the gas-phase dissociative electron attachment e⁻ + SiH2(iBu) → SiH2⁻ + iBu was studied in B2GP-PLYP-D3(BJ)//ωB97X-D3(BJ) (remark: not checked against measurements), where its thermochemical threshold at 0 K equals 1.64 eV. Within B2GP-PLYP-D3(BJ)//ωB97X-D3(BJ), the gas-phase dissociative electron attachment e⁻ + AlH(OiPr) → AlH⁻ + OiPr (remark: not checked against measurements) is found to have a thermochemical threshold at 0 K of 3.47 eV. Within r2SCAN-D4//ωB97X-D3(BJ), the gas-phase DI channel e⁻ + TaHF → 2e⁻ + TaF⁺ + H (remark: not checked against measurements; a ground state's spin is unsure) is found to have a thermochemical threshold at 0 K of 10.44 eV. the gas-phase dissociative ionization e⁻ + TiCl2I → TiCl2 + I⁺ + 2 e⁻ was studied in B2GP-PLYP-D3(BJ)//ωB97X-D3(BJ) (remark: not checked against measurements; includes a large, rough spin-orbit shift), where its thermochemical threshold at 0 K equals 13.34 eV. the gas-phase ion-pair formation e⁻ + Al(acac)3 → Al(acac)2⁺ + acac⁻ + e⁻ (acac: acetylacetonato) was studied in PBE0-D3(BJ)//ωB97X-D3(BJ) (remark: not checked against measurements), where its thermochemical threshold at 0 K equals 6.23 eV. the gas-phase dissociative electron attachment e⁻ + Si(NH2)(OMe)3 → Si(NH2)(OMe)2⁻ + OCH3 was studied in r2SCAN-D4//ωB97X-D3(BJ) (remark: not checked against measurements), where its thermochemical threshold at 0 K equals 3.91 eV. Within PBE0-D3(BJ)//ωB97X-D3(BJ), the gas-phase dissociative ionization e⁻ + PMe2(NCO) → PMe(NCO)⁺ + CH3 + 2 e⁻ (remark: not checked against measurements) is found to have a thermochemical threshold at 0 K of 10.88 eV. the gas-phase dissociative ionization e⁻ + MnBr2 → MnBr⁺ + Br + 2 e⁻ was studied in PBE0-D3(BJ)//ωB97X-D3(BJ) (remark: not checked against measurements), where its thermochemical threshold at 0 K equals 11.66 eV. the gas-phase dissociative ionization e⁻ + Hacnac → CH3C(O)CHC(CH3)NH⁺ (rearranged) + CH3 + 2 e⁻ (parent molecule: 4-methylamino-3-penten-2-one) was studied in r2SCAN-D4//ωB97X-D3(BJ), where its thermochemical threshold at 0 K equals 10.88 eV. the gas-phase dissociative ionization e⁻ + SiH2(py) → SiH(py)⁺ + H + 2 e⁻ (py: pyridine) was studied in PBE0-D3(BJ)//ωB97X-D3(BJ) (remark: not checked against measurements), where its thermochemical threshold at 0 K equals 8.98 eV. the gas-phase dissociative ionization e⁻ + BBr3(PMe3) → BBr2(PMe3)⁺ + Br + 2 e⁻ was studied in ωB97M-V//ωB97X-D3(BJ) (remark: not checked against measurements), where its thermochemical threshold at 0 K equals 9.33 eV. Within PBE0-D3(BJ)//ωB97X-D3(BJ), dissociative ionization of gaseous Cu(O2CH)2 by electron impact to give Cu(O2CH), rearranged O2CH⁺ and 2 outgoing electrons (remark: not checked against measurements) is found to have a thermochemical threshold at 0 K of 11.20 eV.